First-principles data

compound & symmetry & method & result \\
\hline
trirutile Cr$_{2}$MoO$_{6}$ & - & r2SCAN+U & quadrupole coupling size (Mo) 1.52 MHz; highest NQR line (Mo) 0.411 MHz \\
CaCuCmO$_{3}$Cl & P4/nmm, No. 129 & r2SCAN+U & quadrupole coupling size (Cu) 41.7 MHz; highest NQR line (Cu) 20.8 MHz; field gradient Vzz (Cl) 0.24 ×10²¹ V/m²; field gradient's asymmetry (Cl) 0.01; quadrupole coupling size (Cl) 0.472 MHz; highest NQR line (Cl) 0.236 MHz \\